BLYP predicts that Sn5C3 [P-43m] has an energy of formation of 0.97 eV per atom.
PBE+U predicts that Gd6Cd22Al [Fm-3m] has an energy of formation of -0.20 eV per atom.
PBEsol predicts that Ti4CN3 [Pmmm] has an energy of formation of -1.70 eV per atom.
PET-OMat-S (machine-learned potential) gives In3Sc2YN6 [Cm] an energy of formation of -0.80 eV per atom.
LDA gives BaSiSO6 [F-43m] an energy of formation of -1.85 eV per atom.
MACE-MPA-0+D3(BJ) (machine-learned potential) predicts that ZnNa2SiO4 [C2221] has an energy of formation of -2.33 eV per atom.
LDA gives TiO2(B) an energy of formation of -3.40 eV per atom. Experimentally, TiO2 (phase not stated) has a formation enthalpy of -918 kJ/mol, or -3.17 eV/atom (298 K).
r²SCAN predicts that TiSiO4 [P2] has an energy of formation of -3.13 eV per atom.